Calculated properties

| formula | case | theory | remark | result |
|---|---|---|---|---|
| the reaction star-C4* → CCC* + C* on Al-terminated RuAl(100) | star-C4: three bare carbon atoms around a fourth | r²SCAN+rVV10//rev-vdW-DF2 | the same calculation in rev-vdW-DF2 missed its lab check | energy barrier for the surface reaction from the adsorbed initial state 0.37 eV |
| the reaction Mo((CH3)3CN)2(N(CH3)2)2* → Mo((CH3)3CN)2(N(CH3)2)* + N(CH3)2* on Si-terminated tetragonal MoSi2(112) | - | rev-vdW-DF2 | this method missed its lab check; the saddle has no imaginary mode on a rigid slab; the barrier may be too low, as DFT didn't follow the whole path | energy barrier for the surface reaction from the adsorbed initial state 0.30 eV; E$_{TS}$ − E(gas-phase reactant) -2.78 eV |
| splitting of BH$_2$OC(CH$_3$)(CHC(CH$_3$)(O))* on Rh(211) into co-product adsorbates acetylacetonate (acac*) and BH$_2$* | acac: acetylacetonate | optB88-vdW//rev-vdW-DF2 | the same calculation in rev-vdW-DF2 missed its lab check | energy barrier for the surface reaction from the adsorbed initial state 0.96 eV; E$_{TS}$ − E(gas-phase reactant) -1.47 eV |
| surface dissociation step PF$_2$* + * → PF* + F* on Ni/Si-terminated NiSi(111) | - | RPBE//rev-vdW-DF2 | the surface itself rearranges | energy barrier for the surface reaction from the adsorbed initial state 0.61 eV |
| the reaction RuO4* → RuO3* + O* on Ru/Si-terminated CsCl-type RuSi(110) | - | RPBE//rev-vdW-DF2 | the surface itself rearranges; a reactant or product has no intact minimum | energy barrier for the surface reaction from the adsorbed initial state 0.84 eV; E$_{TS}$ − E(gas-phase reactant) -2.31 eV |
| reaction Ti(N(CH3)2)Cl2* → Ti(N(CH3)2)Cl* + Cl* on Si-terminated C54-TiSi2(111) | - | optB88-vdW//rev-vdW-DF2 | the same calculation in rev-vdW-DF2 missed its lab check | energy barrier for the surface reaction from the adsorbed initial state 0.49 eV |
| the reaction CH3CH* → CH2CH* + H* on Ru(10-11) | - | r²SCAN+rVV10//rev-vdW-DF2 | the same calculation in rev-vdW-DF2 missed its lab check | energy barrier for the surface reaction from the adsorbed initial state 0.32 eV |
| SiH$_2$N(CH$_3$)$_2$* ⟶ SiHN(CH$_3$)$_2$* + H* at the Si-terminated (011) facet of PtSi (lattice constants b < a < c) | - | rev-vdW-DF2 | this method missed its lab check | energy barrier for the surface reaction from the adsorbed initial state 0.97 eV |